formula; symmetry; case; method; result
MnFeTi₄O₈; F4̄3m, no. 216; -; DFT (PBEsol); "cell length a 8.433 Å; mass density 4.765 g/cc; mean nearest-neighbour distance 1.980 Å; shortest Ti–neighbor distance in the first coordination shell 2.028 Å; maximum first-shell Ti–neighbour separation r_max 2.040 Å"
BaSrZrSnO₆; F4̄3m, no. 216; under biaxial strain of +1.2% in the (001) plane; DFT (PBEsol); "mass density 6.174 g/cc; mean nearest-neighbour distance 2.235 Å; shortest O–neighbor distance in the first coordination shell 2.040 Å; maximum first-shell O–neighbour separation r_max 2.092 Å; lattice strain perpendicular to the (001) planes -0.655 %"
Pt₂NCl; P4̄m2, no. 115; under biaxial strain of -0.8% in the (001) plane; DFT (PBE); "energy difference ΔE with respect to the unstrained lattice 1.048 meV/atom; mean biaxial stress (tension positive) -1.185 GPa"
Al₈Se₅S₃; P3m1, no. 156; -; PET-OMat-S+D3(BJ) (machine-learned potential); volume per atom 23 A^3/atom